Simulation summary

SevenNet-0 (machine-learned potential) run on vanadium tungsten molybdenum telluride (V2WMoTe8) (P3m1, trigonal), neutral Te monovacancy (site 7 of 8), relative to the pure elements, supercell of 48 atoms (remark: doubtful: it includes the strain energy of another functional's geometry) finished: energy of formation = 0.66 eV
r²SCAN+rVV10 run on tin platinum sulfide (Sn2PtS6), neutral S monovacancy (next to 1 Pt and 2 Sn) in a sheet, relative to the pure elements, supercell of 27 atoms (remark: doubtful: it includes the strain energy of another functional's geometry) finished: energy of formation = 2.24 eV
HSE run on tin germanide (SnGe6) (R-3m, rhombohedral), neutral H interstitial defect, supercell of 42 atoms, under germanium-rich conditions (remark: doubtful: it includes the strain energy of another functional's geometry) finished: energy of formation = 1.49 eV
LDA run on Ta-Nb-Ni-Al compound Ta2NbNi3Al6 (Cm, monoclinic), neutral Nb antisite on the Al site (site 1 of 6), relative to the pure elements, supercell of 36 atoms (remark: doubtful: it includes the strain energy of another functional's geometry) finished: energy of formation = 0.01 eV